Calculated properties

r²SCAN with spin–orbit coupling predicts that F₆Mn₂Zn in #136 has a magnetocrystalline anisotropy energy per unit volume of -0.081 MJ/m³ and a magnetocrystalline energy of -0.029 meV per magnetic atom. r2SCAN gives AuP₄Sn₅ in #139 a theoretical energy gap including spin-orbit interaction of 0.00 eV.